With EAM (force field), we obtain for orthorhombic MoTa<sub>2</sub> in Fmmm a volume of 17 Å³/atom.